- bare TiN(100), MoOCl4 adsorbed on a full inhibitor layer of acetylacetone (enol) (bound by Hacac → C5H7O2* + ½ H2; 3.4 per nm²), less one molecule per cell,, 1.78 nm² cell: r2SCAN+rVV10 nearest-neighbour distance from the molecule's Cl to surface Ti 2.49 angstrom, height of the precursor Mo atom above the topmost heavy atom of the undisturbed layer -0.7 angstrom, adsorbate net charge from Bader analysis -1.30 e
- OH-terminated amorphous InGaZnO$_{4}$ (6.9 OH nm⁻²), MoO2Cl2 adsorbed on a full inhibitor layer of butanethiol (bound by BuSH + OH* → C4H9S* + H2O; 5.2 per nm²), less one molecule per cell,, slab cell with a surface area of 1.16 nm²: transition-state theory on HSE06-D3(BJ)//r2SCAN+rVV10 (remark: not checked against measurements; one patch of a glass that a learned potential made; the slab has a lower form; with estimated vibrations) Arrhenius activation energy of molecular desorption at 400 °C 0.65 eV, log10(k$_{des}$/s⁻¹) for molecular desorption at 250 °C 10.7, log10(k$_{des}$/s⁻¹) for molecular desorption at 400 °C 12.1, log10(k$_{des}$/s⁻¹) for molecular desorption at 550 °C 13.0
- a-Si$_{3}$N$_{4}$ slab terminated by NH$_{2}$ (4.3 nm⁻²) and NH (4.3 nm⁻²), reaction N-H* + HfCp(NMe2)3 → N-Hf(C5H5)(NMe2)2* + HNMe2 (HfCp(NMe2)3 = (cyclopentadienyl)tris(dimethylamido)hafnium) at a full inhibitor layer of butyltrihydroxysilane (bound by Si(nBu)(OH)3 + NH2* → SiC4H11O3* + NH3; 3.4 per nm²), 1.16 nm² surface unit cell, gas-phase pressure of 10 Pa: transition-state theory on HSE06-D3(BJ)//r2SCAN+rVV10 (remark: not checked against measurements; from a constrained structure, not a true saddle; its edge-sharing tetrahedra may be unusually reactive; one patch of a glass that a learned potential made; the final products' energy is unknown; the slab has a lower form; with estimated vibrations) log10(r$_{net}$ / s⁻¹) per site at 150 °C, competing reactions neglected -81.1, log10(r$_{net}$ / s⁻¹) per site at 250 °C, competing reactions neglected -66.5, log10(r$_{net}$ / s⁻¹) per site at 350 °C, competing reactions neglected -56.5
- Si(001)-(2×1):H surface with SB steps of the nonrebonded type, bare only at the reaction site, reaction SiCl4(g) → SiCl3* + Cl* (dissociative adsorption) at two neighbouring atoms of a step's edge (bare Si and bare Si), lateral cell area of 4.73 nm²: RPBE//r2SCAN+rVV10 (remark: not checked against measurements) precursor-state adsorption energy before reaction (negative = bound) 0.25 eV, reaction energy ΔE, separated reactants → product -0.99 eV
- substrate-free HfO$_{2}$ film 2 cation layers thick, cut parallel to the (100) plane of the non-polar Pbcn crystal, hkl relative to a 4.9 Å × 5.7 Å × 5.2 Å cell, unpassivated: r2SCAN+rVV10 (remark: this method missed its lab check; the film left that phase as it relaxed, and what it became depends on the search) bulk-referenced out-of-plane strain between cation planes 1 and 2 (labeled from the surface, two-face average) 9.0 %
- Mo(110) (clean surface), tetrakis(dimethylamido)titanium adsorbed, 1.12 nm² surface unit cell, gas-phase pressure of 10 Pa: transition-state theory on r2SCAN+rVV10 log10 of the fractional coverage of physisorbed or chemisorbed intact molecules in equilibrium with the gas at 250 °C, not counting reactions 0.0
- alpha-quartz germanium dioxide [P3$_{1}$21], zinc interstitial: r2SCAN Bader charge on Zn for defect charge state q = +2 1.38 e, Bader charge on Zn for defect charge state q = 0 1.36 e
- Al on Hf's site in a stack of amorphous HfO2 and amorphous SiO2 between TiN(001) electrodes with 1.7 more O per nm², interface 1 (with the amorphous HfO$_{2}$), 2.4 Å from the electrode's outermost plane, site with 1 N + 6 O neighbours, 8.6×10¹³ per cm²: LAK (remark: one site in one model; not checked against measurements) formation energy at the electrode's Fermi level, against fcc Al and hcp Hf 1.37 eV